We ran DFT-PBEsol on TaNb3N4 (Pmm2) and found that its formation enthalpy is -1.34 eV per atom.
We ran DFT (r2SCAN) on a (11-20)-oriented surface of hexagonal Al3Rh (P63/mmc) (6.4 Å thick) and found that its surface formation energy is 1.38 J/m2.